With LAK on r2SCAN geometries, we obtain for an O atom (bonded to 1 In, 2 Ga and 1 Zn at 1.85 to 2.52 Å) in In-Ga-Zn oxide (amorphous, 3:2:1 metal atomic ratio) (undefected host, quenched structure no. 3) (remark: such values missed their lab check; a learned potential made the glass) a quadrupole coupling C_Q of ¹⁷O of 3.55 MHz.
With HSE06 on r2SCAN geometries, we obtain for an O atom (bonded to 2 In and 1 Zn; to 3 In and 1 Zn without the defect; 1.62 Å from the defect) at interstitial H (charge +1; as a hydroxyl; nearest metals In at 2.5 Å, In at 2.6 Å, Zn at 2.6 Å, In at 2.7 Å and Zn at 2.7 Å) in In-Ga-Zn oxide (amorphous, 5:1:3 metal atomic ratio) (remark: such values missed their lab check; a learned potential made the glass) a quadrupole coupling C_Q of ¹⁷O of -2.25 MHz.
With r2SCAN with semicore states, we obtain for an O atom (bonded to 3 Ga at 1.84 to 2.02 Å) in amorphous-phase Ga₂O₃ (undefected host, quenched structure no. 5) (remark: such values missed their lab check; a learned potential made the glass) a quadrupole coupling C_Q of ¹⁷O of 5.86 MHz.
Calculations on an O atom (bonded to 1 In, 2 Ga and 1 Zn; 3.89 Å from the defect) at an O vacancy (charge +2; the missing O was bonded to 2 Ga and 2 Zn; nearest metals Ga at 2.1 Å, Zn at 2.2 Å, Zn at 2.5 Å, Ga at 2.6 Å and Ga at 3.4 Å) in amorphous In-Ga-Zn oxide (In:Ga:Zn = 1:2:1) with LAK on r2SCAN geometries (remark: such values missed their lab check; a learned potential made the glass) yield a quadrupole coupling C_Q of ¹⁷O of -2.25 MHz.
With r2SCAN meta-GGA, we obtain for an O atom (bonded to 3 Ga; 2.78 Å from the defect) at an O vacancy (charge +2; the missing O was bonded to 3 Ga; nearest metals Ga at 1.4 Å, Ga at 2.2 Å, Ga at 2.4 Å, Ga at 3.4 Å and Ga at 3.5 Å) in amorphous In-Ga oxide (In:Ga = 1:5) (remark: such values missed their lab check; a learned potential made the glass; the structure isn't a minimum in HSE06; includes a lasting rearrangement of the glass) a quadrupole coupling C_Q of ¹⁷O of 5.68 MHz and a field-gradient asymmetry η of 0.10.
Calculations on an O atom (bonded to 3 Ga at 1.80 to 2.00 Å) in amorphous Ga-Zn oxide (Ga:Zn = 2:1) (defect-free, quenched sample 5) with r2SCAN with semicore states (remark: such values missed their lab check; a learned potential made the glass) yield a quadrupole coupling C_Q of ¹⁷O of 5.10 MHz.
Calculations on an O atom (bonded to 3 In and 1 Ga at 1.89 to 2.29 Å) in In-Ga-Zn oxide (amorphous, 3:1:1 metal atomic ratio) (undefected host, quenched structure no. 6) with LAK on r2SCAN geometries (remark: such values missed their lab check; a learned potential made the glass; the sign means little, as η is near 1) yield a quadrupole coupling C_Q of ¹⁷O of -2.15 MHz.
Calculations on an O atom (bonded to 4 Zn; 2.97 Å from the defect) at an O vacancy (charge 0; the missing O was bonded to 4 Zn; nearest metals Zn at 1.7 Å, Zn at 1.7 Å, Zn at 1.8 Å, Zn at 2.4 Å and Zn at 3.2 Å) in a-InZnO (In:Zn = 1:5) with r2SCAN meta-GGA (remark: such values missed their lab check; a learned potential made the glass) yield a quadrupole coupling C_Q of ¹⁷O of -1.43 MHz and a field-gradient asymmetry η of 0.70.